Simulation summary

Compound, Space group, Case, Theory, Remark, Result
Co2 Hf1 Mn2 Zn1, Imm2, (1+1) SL, GGA-PBEsol, not the ground state, formation energy -0.18 eV per atom
Co4 Cu3 Ni3 Pt2, Pmc21, (2+2) SL, GGA-PBEsol, -, net magnetic moment 0.76 μB per atom
rocksalt VN, -, -, DFT-LDA, -, density of states within about 0.4 eV of the Fermi level 0.863 states/eV per atom
Mo1 W1, P4/nmm, (4+4) SL, EAM (force field), -, bulk modulus 288 GPa
Ni3GaTe2, -, "sheet, two layers, turned 180°, Te over Ni", HSE06+D3(BJ), -, density of states within about 0.2 eV of the Fermi level 0.403 states/eV per atom
Co2 Fe1 Ge2 Mn1, P21/c, (2+2) SL, GGA-PBEsol, -, formation energy -0.19 eV per atom
Al2 Co2 Cu1 In2 Ni1, Pm, (2+2) SL, HSE, -, net magnetic moment 0.33 μB per atom
Hf2 Se3 Te3 Ti2, P-1, (2+2) SL, TASK, -, density of states within about 0.4 eV of the Fermi level 0.428 states/eV per atom; spin polarisation near the Fermi level 31.31 %; largest spin moment on one atom 1.005 μB